Calculated properties

Au2CdGeSe2Te2 in C2 | PBEsol | mean distance from the Au site to its 4 nearest neighbours: 2.669 Å